Calculated properties

With DFT-PBEsol, we obtain for TaTiCo6 in Pmm2 a polycrystalline longitudinal elastic wave velocity v_l of 5.850 km s⁻¹, a transverse elastic wave velocity in the polycrystal of 3.004 km s⁻¹ and a Debye temperature from elastic constants of 443.7 K. Calculations on V2ZrPd4Ge2Si2 in Immm (on the lattice of Hf2ZrPd4Ge2Si2) with DFT-r2SCAN yield a DOS within ~0.4 eV of E_F of 0.623 states/eV per atom.